slab model of the monoclinic Hf0.5Zr0.5O2 (-111) surface (P21/c, free-standing, 6 cation layers), Hf and Zr in alternate planes, bare, doped with 2 Nd for Hf and 1 O vacancy per 44 Å² cell, dopants in the middle layers by one-shot HSE06 on r²SCAN+rVV10 orbitals and geometries (remark: not checked against measurements) => solution energy of Nd taking up hexagonal Nd2O3 and giving off monoclinic HfO2 0.763 eV per Nd
a free-standing (101) film of 6 cation layers cut from anatase (I41/amd) TiO2, 2×1 cell, bare, doped with 2 Nd for Ti and 1 O vacancy per 39 Å² cell, dopants in the outermost cation layer by one-shot HSE06 on r²SCAN+rVV10 orbitals and geometries (remark: not checked against measurements) => solution energy (taking up hexagonal Nd2O3 and giving off rutile TiO2) 0.549 eV per Nd